* the gas-phase reaction AuMe(N2) → AuMe + N2: PBE0-D3(BJ) Au-N bond distance to the departing ligand in the reactant complex 2.036 angstrom, cumulative Wiberg-Mayer bond order of the leaving ligand to the remaining fragment 0.34, relaxed bond force constant k_relaxed for the bond that dissociates 123 N/m, sum of Bader atomic charges over the leaving ligand in the reactant -0.02 e, electronic bond dissociation energy without fragment relaxation 66 kJ mol⁻¹